Calculated properties

HoRh4B4 (space group P42/nmc); DFT (r2SCAN); formation energy -0.65 eV/atom